PBE gives tetragonal SnZr2GeO8 [I-42m] a hole mass (harmonic mean over directions) of 2.049 m_e.

r²SCAN predicts that a (100)-oriented orthorhombic NiTiSi2 surface [Pmn2_1] (d_slab = 7.6 Å) has a density of states within about 0.2 eV of the Fermi level of 0.427 states/eV per atom.

PBEsol predicts that the (11-20) surface of CuInSe2 [P3m1] (4.1 Å film) has a calculated band gap of 1.03 eV. When CuInSe2 (phase not stated) is measured, the band gap is 1.04 eV (direct, p-type).

r2SCAN+D3(BJ) gives neutral Bi on the Ti site (BiTi) (6-fold site) in rhombohedral Ti2BiNaO6 [R3] (40-atom cell, μ_i = μ_i(pure element)) (remark: doubtful: it includes the strain energy of another functional's geometry) a formation energy of 8.02 eV.

LDA gives orthorhombic ordered CeSi0.5Ge0.5 [Pmn2_1] a density of states within about 0.2 eV of the Fermi level of 2.929 states/eV per atom, a spin polarisation near the Fermi level of 36.76 % and a largest spin moment on one atom of 0.351 μB.

rev-vdW-DF2 predicts that the neutral N vacancy (VN) (site 2 of 2) in hexagonal BN [P-6m2] (48-atom supercell) (remark: doubtful: the moment doesn't fit the electron count, so bands are partly filled on this k-mesh) has a net spin moment of the cell of 0.777 μB and a largest spin moment on one atom of 0.076 μB.

r²SCAN predicts that orthorhombic SnPb4S5 [Immm] has a volume of 26.3 Å³/atom.

LDA gives a sheet of monoclinic VBiSe4 [P2/m] (number of layers: 2) a work function of 5.67 eV.